Computed values

Cl6CuTl2Y [#146] / r²SCAN+rVV10 / density 4.79 g cm⁻³ / energy above the convex hull of competing phases 53 meV/atom / energy of cohesion 3.79 eV/atom
MoSi2-type PdZr2, H_i center / r2SCAN meta-GGA / single-atom hydrogen binding energy in the host 0.74 eV / V(host + one H atom) − V(host) 3.1 Å^3 / Δμ_tot of the cell upon incorporation of a single H atom 0.00 Bohr magnetons
AgMgPt8 [#12] / DFT (PBE) / density 17.84 g cm⁻³ / energy above the convex hull of competing phases 35 meV/atom / energy of cohesion 5.07 eV/atom / density of states at the Fermi level 1.04 per eV per atom
Na-doped SnSe (10^18.8 cm⁻³) grown at 400 °C with an anion share of 1 / VASP (PBEsol with hybrid band edges) / log10 of the hole concentration in cm⁻³ 18.88 / acceptor ionization energy 0.00163 eV / base-10 logarithm of the compensating charge per cubic centimeter 12.87 / supersaturation (μ − μ_sat) -0.269 eV
Na2O7Si3 [#15] / r2SCAN meta-GGA / formation energy per atom -2.74 eV/atom
Si: the Si(001) surface with 1 Cl, 1 F and 2 H added, structure 73244b / our DFT code (PBEsol) / energy relative to the initial configuration -2.57 eV
CdCl4Li2 [#166] / HSE06 hybrid DFT / theoretical minimum direct energy gap 4.14 eV
Li5AlO4 [Pmmn] / r2SCAN meta-GGA / density 2.27 g cm⁻³ / energy above the convex hull of competing phases 5 meV/atom / energy of cohesion 4.67 eV/atom [lab value: Li5AlO4 (phase not stated): density 2.22 g/cm³]
TbNiAl2 [Cmcm] / r2SCAN meta-GGA (remark: 4f levels left out) / theoretical VBM–CBM gap 0.00 eV
3R-CuO2Rh (01-12) surface / r2SCAN meta-GGA / IP 4.79 eV
H6PdRb2 [#225] / HSE06 hybrid DFT / theoretical minimum direct energy gap 4.50 eV
CuNiZn [#12] / r2SCAN meta-GGA / energy above the convex hull of competing phases 49 meV/atom